Computed values

r2SCAN run on SnAg3Sb in #11 finished: Ag 4d PDOS at EF (states/eV/Ag atom) = 0.064, Sn 5s PDOS at EF (states/eV/Sn atom) = 0.11, Sn 5p PDOS at EF (states/eV/Sn atom) = 0.48, Sb 5s PDOS at EF (states/eV/Sb atom) = 0.040, Sb 5p PDOS at EF (states/eV/Sb atom) = 0.68
r2SCAN run on Cd3Ag3Y2 in #160 finished: Y 4d PDOS at EF (states/eV/Y atom) = 1.28, Ag 4d PDOS at EF (states/eV/Ag atom) = 0.055, Cd 4d PDOS at EF (states/eV/Cd atom) = 0.010
r2SCAN+rVV10 run on Ba6P2Br3Cl in #12 finished: Ba 5d PDOS at EF (states/eV/Ba atom) = 0.63, P 3p PDOS at EF (states/eV/P atom) = 0.053, Br 4p PDOS at EF (states/eV/Br atom) = 0.027, Cl 3p PDOS at EF (states/eV/Cl atom) = 0.019
r2SCAN run on Ga5Pt2Ba in #71 finished: Ba 5d PDOS at EF (states/eV/Ba atom) = 0.23, Pt 5d PDOS at EF (states/eV/Pt atom) = 0.18, Ga 4s PDOS at EF (states/eV/Ga atom) = 0.046, Ga 4p PDOS at EF (states/eV/Ga atom) = 0.23
r2SCAN run on AuPdCa4 in #15 finished: Ca 3d PDOS at EF (states/eV/Ca atom) = 0.43, Pd 4d PDOS at EF (states/eV/Pd atom) = 0.088, Au 5d PDOS at EF (states/eV/Au atom) = 0.032
r2SCAN run on In2Zn2LaCa2 in #166 finished: Ca 3d PDOS at EF (states/eV/Ca atom) = 0.35, La 5d PDOS at EF (states/eV/La atom) = 0.91, La 4f PDOS at EF (states/eV/La atom) = 0.068, Zn 3d PDOS at EF (states/eV/Zn atom) = 0.007, In 5s PDOS at EF (states/eV/In atom) = 0.007, In 5p PDOS at EF (states/eV/In atom) = 0.22
r2SCAN run on PdTiZr2 in #123 finished: Zr 4d PDOS at EF (states/eV/Zr atom) = 0.94, Ti 3d PDOS at EF (states/eV/Ti atom) = 0.72, Pd 4d PDOS at EF (states/eV/Pd atom) = 0.25
r2SCAN run on In5Fe2Hf4 in #10 finished: Hf 5d PDOS at EF (states/eV/Hf atom) = 0.50, Fe 3d PDOS at EF (states/eV/Fe atom) = 0.42, In 5s PDOS at EF (states/eV/In atom) = 0.027, In 5p PDOS at EF (states/eV/In atom) = 0.23
r2SCAN run on InHf4C2Se in #187 finished: Hf 5d PDOS at EF (states/eV/Hf atom) = 0.25, In 5s PDOS at EF (states/eV/In atom) = 0.023, In 5p PDOS at EF (states/eV/In atom) = 0.093, C 2p PDOS at EF (states/eV/C atom) = 0.020, Se 4p PDOS at EF (states/eV/Se atom) = 0.020
r2SCAN run on UFeAs2 in P4/nmm finished: U 6d PDOS at EF (states/eV/U atom) = 0.11, U 5f PDOS at EF (states/eV/U atom) = 0.37, Fe 3d PDOS at EF (states/eV/Fe atom) = 0.24, As 4s PDOS at EF (states/eV/As atom) = 0.005, As 4p PDOS at EF (states/eV/As atom) = 0.077
r2SCAN run on FeNi12As3 in P4/mmm finished: Fe 3d PDOS at EF (states/eV/Fe atom) = 0.18, Ni 3d PDOS at EF (states/eV/Ni atom) = 0.92, As 4s PDOS at EF (states/eV/As atom) = 0.052, As 4p PDOS at EF (states/eV/As atom) = 0.38
r2SCAN run on AgTiHf2N in #123 finished: Hf 5d PDOS at EF (states/eV/Hf atom) = 0.49, Ti 3d PDOS at EF (states/eV/Ti atom) = 0.70, Ag 4d PDOS at EF (states/eV/Ag atom) = 0.088, N 2p PDOS at EF (states/eV/N atom) = 0.036
r2SCAN run on Pt2Pd3Fe2 in #65 finished: Fe 3d PDOS at EF (states/eV/Fe atom) = 0.82, Pd 4d PDOS at EF (states/eV/Pd atom) = 0.42, Pt 5d PDOS at EF (states/eV/Pt atom) = 0.35
r2SCAN+rVV10 run on Li2PdBr5 in Cmcm finished: Pd 4d PDOS at EF (states/eV/Pd atom) = 0.24, Br 4p PDOS at EF (states/eV/Br atom) = 0.073
r2SCAN run on Pt4Sc3Ge4 in #71 finished: Sc 3d PDOS at EF (states/eV/Sc atom) = 0.61, Pt 5d PDOS at EF (states/eV/Pt atom) = 0.19, Ge 4s PDOS at EF (states/eV/Ge atom) = 0.012, Ge 4p PDOS at EF (states/eV/Ge atom) = 0.22
r2SCAN run on Sn4Au3CaBa2 in #115 finished: Ba 5d PDOS at EF (states/eV/Ba atom) = 0.33, Ca 3d PDOS at EF (states/eV/Ca atom) = 0.35, Au 5d PDOS at EF (states/eV/Au atom) = 0.11, Sn 5s PDOS at EF (states/eV/Sn atom) = 0.045, Sn 5p PDOS at EF (states/eV/Sn atom) = 0.60